Compound; Symmetry; System; Functional; Result
α-Bi2O3; P21/c; interstitial O, in the growth that favours it most; r2SCAN with HSE06 band edges; "formation energy in the +2 charge state with the Fermi level at the valence band maximum 0.45 eV; formation energy in the +1 charge state with the Fermi level at the valence band maximum 1.64 eV; formation energy in the 0 charge state with the Fermi level at the valence band maximum 2.27 eV; formation energy in the -2 charge state with the Fermi level at the valence band maximum 4.52 eV"
SrZnPF; P4/nmm; Li on Sr's site, in the growth that favours it most; r2SCAN with HSE06 band edges; formation energy for E_F in the middle of the band gap 0.65 eV